Computed values

Compound  Symmetry  System  Theory  Remark  O 1s binding energy shift relative to defect-free bulk in the initial-state approximation (single atom 1.9 Å from the defect centre) [eV]  O 1s binding energy shift relative to defect-free bulk in the initial-state approximation (single atom 2.3 Å from the defect centre) [eV]  O 1s binding energy shift relative to defect-free bulk in the initial-state approximation (single atom 2.4 Å from the defect centre) [eV]  O 1s binding energy shift relative to defect-free bulk in the initial-state approximation (single atom 2.5 Å from the defect centre) [eV]  O 1s binding energy shift relative to defect-free bulk in the initial-state approximation (single atom 3.1 Å from the defect centre) [eV]  Initial-state O 1s BE shift vs. pristine bulk (one atom at 3.3 Å from the defect center, lower-valued of 2 distinct environments there) [eV]
monoclinic HfO2  P21/c  S on O's site next to Zr on Hf's site, charge +2, on the O site with 3 Hf at 2.04 to 2.14 Å  r2SCAN  such values missed their lab check  2.75  0.72  0.60  0.37  0.48  0.43